DFT results

gaseous Pt(OH)(hfac) (name: (hexafluoroacetylacetonato)(hydroxo)platinum) was studied in ωB97X-D3(BJ), where its ZPVE equals 2.242 eV. Within RPBE, Mg diffusion along the coincidence interface of Cu(111) with Ta-terminated WC-type TaN(0001) (matched at 4:3 surface cells, rotated by 30°, TaN strained by -0.6% and -0.6%) (remark: the same calculation in r2SCAN missed its lab check; an idealized interface) is found to have a ΔE_sub of Mg relative to the most stable Mg state there of 0.00 eV and a substitutional magnesium–copper vacancy pair energy relative to the most stable magnesium state there of 0.23 eV. Within ωB97X-D3(BJ), the gas-phase protonolysis WOCl4 + CH3C(O)OH → WO(CH3C(O)O)Cl3 + HCl is found to have an entropy of activation at 298 K with respect to the free reactants (singlet channel, 1 bar standard state) of -162.5 J/(mol K) and a zero-point energy correction to the activation enthalpy from separated reactants (singlet pathway) of -8.1 kJ/mol. Within LAK with a full core hole on r2SCAN geometries, an O atom (of a hydroxyl; neighbours Ga at 1.88 Å (which has 4 O), Ga at 1.89 Å (5 O); H at 1.043 Å; 1.04 Å from the defect) at interstitial H (charge +1; as a hydroxyl; nearest metals Ga at 2.3 Å, Ga at 2.6 Å, Ga at 2.8 Å, Ga at 2.8 Å and Ga at 2.8 Å) in In-Ga-O in the amorphous phase (In:Ga at. ratio 1:5) (1 eV broadening, energy scale calibrated to ZnO's measured peak) (remark: such values missed their lab check; a learned potential made the glass) is found to have an O K-edge absorption threshold (taken at a cross-section of 0.25 Mb) of 534.08 eV, an O K-edge absorption centroid position in the 528–548 eV window of 539.93 eV, a position of the 1st of 2 absorption peaks at the O K edge of 536.0 eV and an O K-edge XAS peak position (peak 2 of 2) of 540.9 eV. Scandium incorporated on the silicon sublattice next to oxygen incorporated on the carbon sublattice (Sc_Si–O_C) in 4H-silicon carbide (4H polytype, charge 0, spin 1/2, on the hexagonal site of C and the quasi-cubic site of Si, about C1 symmetry, nucleus: O with 2 Si at 1.73 Å and 1 Sc at 2.05 Å, part of the defect, 2.54 Å from the atom with the most spin) was studied in HSE06 hybrid DFT, where its ¹⁷O isotropic hyperfine coupling constant equals -106 MHz, its A_dip(¹⁷O) (A∥ = A_iso + 2A_dip) equals -11.2 MHz, its ¹⁷O quadrupole coupling constant equals -5.39 MHz, its quadrupole asymmetry parameter equals 0.24, its ∫(ρ↑ − ρ↓) dV over the atom's Voronoi cell equals 0.103 electrons and its atomic s spin population ρ_s (PAW sphere) equals 0.011 electrons. Within r2SCAN meta-GGA, iridium incorporated on the palladium sublattice (Ir_Pd) in palladium silicide (No. 189) (the lowest of the inequivalent sites) (remark: not checked against measurements) is found to have a solution energy of Ir relative to bulk Ir and bulk Pd of 0.20 eV. AlAs (F-43m) with 6.25% of the As atoms replaced by Te (1.4×10²¹ cm⁻³) (periodic array of neutral dopants, at the undoped r2SCAN lattice, no spin-orbit coupling) was studied in TASK on r2SCAN geometries (remark: the same calculation in HSE06 missed its lab check), where its E_F − E_VBM equals 2.894 eV, its optical m* for n-type carriers equals 0.405 mₑ and its unscreened plasma frequency equals 2.16 eV. Within TASK on r2SCAN+rVV10 geometries, 2H-MoS2 (P63/mmc) with a substitutional Sb_S density of 7.7×10²⁰ cm⁻³ (2.08% of the S sublattice) (bulk layered crystal, periodic array of neutral dopants, at the undoped r2SCAN+rVV10 lattice, no spin-orbit coupling) (remark: not checked against measurements) is found to have a ΔE_C on doping, lowest sublevel of the split edge of -0.015 eV, a spectral weight carried by the lowest level arising from the conduction-band-edge splitting of 85 %, a shift of the second-lowest split CBM level upon doping of 0.084 eV and a fraction of conduction-band-edge spectral weight in the second lowest of the split levels of 8 %.